Within PBE, the (112̄0) facet of ZnSiP₂ in P3m1, no. 156 (7.6 Å film) is found to have an electron affinity of 4.63 eV.

Within revPBE+D3(BJ), a neutral F monovacancy (next to 9 F and 3 Lu) in LuF₃ in P3̄c1, no. 165 (24-atom cell) is found to have a net spin moment of the cell of 1 μB and a largest spin moment on one atom of 0.259 μB.

Within PBE+D3(BJ), a neutral Mo vacancy in WMoS3Se in P3m1 (24-atom cell, from the pure elements) is found to have a defect formation energy of 6.88 eV.

A neutral N vacancy (site 3 of 4) in Sc5InN6 in P2/m (24-atom cell, from the pure elements) was studied in PBE, where its defect formation energy equals 3.65 eV.

In experiments on Co (Fm-3m), the mean surface energy is 2.282 J/m² (high temperature, near melting point). Within PET-OMat-S (machine-learned potential), the (110) facet of fcc Co (7.5 Å film) is found to have a surface energy of 2.50 J/m².

Sn in P6₃/mmc, no. 194 was studied in PBEsol, where its density of states within about 0.4 eV of the Fermi level equals 0.099 states/eV per atom.

The (100) surface of FeB-type TiSi in Pnma (13.1 Å film) was studied in PBE, where its surface energy equals 2.33 J/m².

Experiment gives AlN (P63mc) a formation enthalpy of -318 kJ/mol (hexagonal, 298.15 K). AlN was studied in PBE+D3(BJ) (remark: doubtful: it includes the strain energy of another functional's geometry), where its energy of formation equals -1.50 eV per atom.

Within PBEsol, the (010) facet of Sr2PbO4-type Cd₂SnO₄ (10.0 Å film) is found to have a surface energy of 0.93 J/m².

Within LDA, Ni2TlS2 in I4/mmm is found to have an energy of formation of -0.44 eV per atom.

A neutral Ga-on-Sb antisite in GaSb (32-atom cell, Ga-rich) was studied in LDA (remark: doubtful: it includes the strain energy of another functional's geometry), where its defect formation energy equals 1.21 eV.

Cu₄Zn₂ZrGeS₈ in Amm2, no. 38 was studied in PBE (remark: doubtful: it includes the strain energy of another functional's geometry), where its energy of formation equals -0.61 eV per atom.